Relaxed structures from a DFT study of Mg on Si's site next to N on C's site in SiC (P63mc); 4H polytype, on the Si site with 4 C at 1.88 to 1.89 Å and the C site with 4 Si at 1.88 to 1.90 Å

They can include metastable forms, forms that only their symmetry keeps from distorting, and reference structures, such as a clean host or a free molecule. Many lattices were held, and may come from another functional. Learned potentials proposed many of the starting structures, and made any amorphous part.

A supercell with the defect (79 C, 1 Mg, 1 N and 79 Si atoms, charge -1), relaxed in r2SCAN:
160
Lattice="-6.1558 10.6622 0 7.6948 -2.6655 -10.0772 -12.3116 -5.3311 0" pbc="T T T"
Si -6.149 -5.32 -10.075
Si -1.547 -2.66 -10.075
Si -6.156 -0.017 -10.076
C -6.154 -5.326 -8.186
C -3.077 -5.328 -8.189
C -7.696 -2.669 -8.186
C -4.618 -2.663 -8.187
C -1.54 -2.665 -8.187
C 1.54 -2.685 -8.213
C 4.62 -2.666 -8.189
C -9.228 0 -8.187
C -6.157 -0.005 -8.185
C -3.077 0.001 -8.187
C 0.004 -0.003 -8.189
C 3.078 -0.007 -8.192
C -10.77 2.666 -8.19
C -7.689 2.668 -8.193
C -4.617 2.664 -8.191
C -1.537 2.666 -8.191
C 1.54 2.665 -8.189
C -6.14 5.34 -8.216
C 0.002 5.331 -8.19
C -3.082 5.333 -8.026
Si -4.617 -6.221 -7.559
Si -6.155 -3.553 -7.553
Si -3.082 -3.551 -7.553
Si 0.003 -3.557 -7.562
Si -7.695 -0.891 -7.556
Si -4.615 -0.888 -7.554
Si -1.539 -0.886 -7.559
Si 1.539 -0.899 -7.568
Si 4.618 -0.898 -7.562
Si -9.232 1.779 -7.562
Si -6.148 1.777 -7.561
Si -3.076 1.787 -7.563
Si -0.006 1.78 -7.562
Si 3.075 1.773 -7.56
Si -7.684 4.447 -7.572
Si 1.533 4.446 -7.562
Si -1.556 4.453 -7.55
Si -0.003 7.104 -7.561
Si -4.593 4.449 -7.546
Si -3.07 7.083 -7.545
C -7.696 -6.219 -5.669
C -9.235 -3.557 -5.662
C -6.155 -3.551 -5.656
C -3.084 -3.549 -5.656
C -10.77 -0.889 -5.663
C -7.696 -0.89 -5.66
C -4.617 -0.889 -5.657
C -1.539 -0.888 -5.666
C 1.537 -0.893 -5.669
C -12.312 1.777 -5.66
C -9.234 1.779 -5.665
C -6.158 1.773 -5.663
C -3.078 1.783 -5.666
C 0 1.774 -5.663
C -10.773 4.443 -5.666
C -7.691 4.445 -5.677
C -6.152 7.105 -5.669
C -4.637 4.431 -5.643
C -1.522 4.435 -5.643
C -3.078 7.129 -5.642
Si -3.078 5.33 -5.056
Si -6.159 -5.334 -5.043
Si -7.696 -2.667 -5.04
Si -4.621 -2.66 -5.011
Si -1.534 -2.668 -5.041
Si -12.311 -0.002 -5.034
Si -9.235 0.002 -5.041
Si -6.156 0 -5.04
Si -3.076 0.008 -5.043
Si -0.001 -0.002 -5.04
Si 3.078 -0.005 -5.043
Si -13.852 2.668 -5.033
Si -10.774 2.667 -5.038
Si -7.693 2.669 -5.044
Si -4.619 2.665 -5.034
Si -1.536 2.668 -5.035
Si 1.536 2.665 -5.042
Si -9.23 5.331 -5.043
Si -6.155 5.327 -5.033
Si -4.614 7.997 -5.032
C -9.235 -5.333 -3.152
C -10.777 -2.666 -3.152
C -9.236 0.003 -3.151
C -3.076 0.01 -3.168
C -7.694 2.668 -3.156
C -12.321 5.324 -3.169
C -9.225 5.328 -3.169
C -3.079 5.327 -3.154
C -7.687 7.991 -3.167
C -7.702 -2.664 -3.145
C -4.628 -2.659 -3.103
C -12.308 0.003 -3.145
C -6.16 0.001 -3.146
C -0.001 -0.003 -3.149
C -13.848 2.663 -3.146
C -10.771 2.669 -3.148
C -4.617 2.659 -3.145
C -1.538 2.664 -3.146
C -6.157 5.331 -3.146
C -4.617 7.996 -3.145
Si -10.774 -4.445 -2.519
Si -7.689 -4.449 -2.527
Si -12.315 -1.774 -2.518
Si -9.245 -1.774 -2.522
Si -6.183 -1.763 -2.523
Si -3.047 -1.76 -2.499
Si -13.854 0.884 -2.519
Si -10.774 0.894 -2.516
Si -7.699 0.896 -2.522
Si -4.609 0.882 -2.523
Si -1.539 0.89 -2.512
Si -15.386 3.55 -2.518
Si -12.314 3.552 -2.511
Si -9.23 3.559 -2.515
Si -6.154 3.554 -2.519
Si -3.078 3.552 -2.52
Si -10.773 6.185 -2.501
Si -7.697 6.222 -2.519
Si -4.615 6.217 -2.519
Si -6.155 8.88 -2.511
N -6.341 -1.675 -0.708
C -10.777 6.032 -0.692
C -9.072 8.982 -0.692
C -10.765 -4.439 -0.624
C -12.309 -1.765 -0.623
C -9.25 -1.772 -0.627
C -13.859 0.873 -0.622
C -10.774 0.891 -0.622
C -7.7 0.891 -0.626
C -4.623 0.857 -0.63
C -1.52 0.923 -0.619
C -12.331 3.521 -0.619
C -9.212 3.529 -0.622
C -6.151 3.549 -0.624
C -3.082 3.543 -0.623
C -15.373 3.558 -0.623
C -13.83 6.24 -0.633
C -7.693 6.22 -0.626
C -4.612 6.218 -0.622
C -6.118 8.882 -0.619
Si -10.782 -2.664 0
Si -7.716 -2.647 -0.022
Si -12.312 0.004 0.001
Si -6.179 0.002 -0.019
Si -3.046 -0.013 -0.012
Si 0.003 -0.002 -0.003
Si -4.621 2.649 -0.003
Si -16.912 2.669 0
Si -10.77 2.67 -0.002
Si -7.691 2.662 0.001
Si -15.377 5.339 -0.004
Si -12.287 5.311 -0.013
Si -9.249 5.322 -0.016
Si -6.161 5.334 -0.004
Si -3.084 5.32 0.001
Mg -10.777 7.998 -0.036
Si -7.691 8.016 -0.015
